1. polar orthorhombic (Pca21) HfO2, clamped to the polar phase's (011) plane at -3% biaxial strain, in its own lowest orientation: HSE06 on r2SCAN+rVV10 geometries (remark: not checked against measurements) ΔE_HOMO relative to the polar Pca2_1 film, aligned at the anions 0.00 eV, E_CBM − E_CBM(polar Pca21 film), aligned at the anions 0.00 eV
2. elementary step Al(CH2CHCH2)* + * → Al* + CH2CHCH2* on NiAl(110) (Al/Ni termination): harmonic transition-state theory on rev-vdW-DF2 (remark: this method missed its lab check on barriers; the saddle has no imaginary mode on a rigid slab) log10 of the forward rate coefficient in s⁻¹ at 200 °C 0.0, log10 of the forward rate coefficient in s⁻¹ at 300 °C 2.0, log10 of the forward rate coefficient in s⁻¹ at 400 °C 3.5, 300 °C reverse rate constant per site at unit coverages, log10(k/s⁻¹) 9.4
3. Co–Ir pair (neutral atoms, isolated), most stable electronic state found: scalar-relativistic r2SCAN E(next) − E(lowest) for the electron configurations found at R = 1 Å 0.44 eV, E(next) − E(lowest) for the electron configurations found at R = 1.1 Å 0.16 eV, E(next) − E(lowest) for the electron configurations found at R = 1.2 Å 0.03 eV, E(next) − E(lowest) for the electron configurations found at R = 1.3 Å 0.12 eV, E(next) − E(lowest) for the electron configurations found at R = 1.4 Å 0.05 eV, E(next) − E(lowest) for the electron configurations found at R = 1.5 Å 0.17 eV
4. low quartz (silica), P dopant on a Si site, charge 0, spin 1/2, about C2 symmetry, nucleus: Si with 4 O at 1.61 to 1.62 Å, 3.02 Å from the atom with the most spin, mean of 2 alike: r2SCAN on HSE06 geometries (remark: this charge is never the stable one) Voronoi atomic spin population ρ 0.004 electrons
5. amorphous InGaZnO4 of low density (4.75 g/cm³), In atom (bonded to 5 O at 2.09 to 2.12 Å), defect-free, quenched sample 8: r²SCAN (remark: such values missed their lab check, which had only other elements; a learned potential made the glass) ¹¹⁵In nuclear quadrupole coupling constant (C_Q) 239 MHz, quadrupolar asymmetry parameter ηQ 0.23
6. 1T-PtSe2 monolayer, free-standing, with one top-side Se point vacancy and one Ru atom: rev-vdW-DF2 on r2SCAN+rVV10 geometries (remark: the same calculation in r2SCAN+rVV10 missed its lab check) E_ads at the most favorable site, referenced to the isolated atom, positive for binding 5.05 eV, most favourable site energy, adatom on the perfect sheet taken as zero -1.54 eV
7. beta-Si3N4 [P63/m], C on N's site next to a vacancy of N, charge -1, spin 1/2, on the N site with 3 Si at a mean 1.73 Å and the N site with 3 Si at a mean 1.74 Å, about Cs symmetry, nucleus: Si with 2 N at 1.77 Å and 1 C at 1.78 Å, 3.0 Å from the atom with the most spin: r2SCAN on HSE06 geometries Voronoi atomic spin population ρ 0.128 electrons
8. product complex of the gas-phase ligand exchange Ir(C2H4)2Cp + Al(CH3)3 → Ir(C2H4)2(CH3) + Al(CH3)2Cp, total electron spin 0: PW6B95-D3(BJ)//ωB97X-D3(BJ) (remark: not checked against measurements) ΔH_298 with respect to the isolated reactants 18.0 kJ mol⁻¹